First-principles data

| Crystal | Case | Functional | Remark | I 3d5/2 binding energy shift relative to I bonded to Si in gas-phase SiI$_{4}$ [eV] |
|---|---|---|---|---|
| ($\bar{1}$11)-oriented monoclinic HfO$_{2}$ after surface hydroxylation (2.3 × 10¹⁴ terminal and 2.3 × 10¹⁴ bridging OH groups/cm²) | I atom (bonded to Si; one of 2 alike) of intact adsorbed SiI4, 0.76 nm⁻² coverage | HSE06 ΔSCF on r²SCAN+rVV10 geometries | not checked against measurements; partly dissociated, with a bond stretched by over 18%; at best metastable, as a reacted form is lower | -1.58 |